Calculated properties

Pt adatom on freestanding monolayer 1T-ZrSe$_2$
functional: HSE06 hybrid DFT
remark: not checked against measurements
binding energy of the free neutral atom to the sheet (positive if bound): 4.26 eV

*CHC(O)CCHCO → *CHC(O)CCHC + *O over Ir(100)
functional: r2SCAN+rVV10//rev-vdW-DF2
remark: not checked against measurements
reaction energy (each species adsorbed separately): -0.01 eV

amorphous 2:3:1 indium-gallium-zinc oxide, Zn atom (bonded to 4 O and 1 H; to 4 O without the defect; 1.92 Å from the defect) at an O vacancy holding one H (charge +1; as H on metal; the missing O was bonded to 1 In, 1 Ga and 1 Zn; nearest metals In at 1.7 Å, Zn at 2.1 Å, Ga at 2.4 Å, In at 3.2 Å and In at 3.4 Å)
functional: HSE06 on r2SCAN geometries
remark: such values missed their lab check; a learned potential made the glass; includes a lasting rearrangement of the glass
quadrupole coupling C_Q of ⁶⁷Zn: 13.6 MHz

polar orthorhombic hafnia (Pca2$_1$, orthorhombic), defect pair of Sc at the Hf position and F at the O position, charge -1, spin 1/2, on the O site with 3 Hf at a mean 2.10 Å, about C1 symmetry, nucleus: Hf with 7 O at 2.05 to 2.23 Å, 3.41 Å from the atom with the most spin
functional: HSE06 hybrid DFT
remark: hardly checked against measurements for such a metal; this charge is never the stable one; the electron may be partly the host's own; the orbital term is left out, and may be large; the isotropic part lacks core polarization
principal ¹⁷⁷Hf hyperfine value (smallest in size): 30.8 MHz
principal ¹⁷⁷Hf hyperfine value (middle in size): 33.1 MHz
principal ¹⁷⁷Hf hyperfine value (largest in size): 33.9 MHz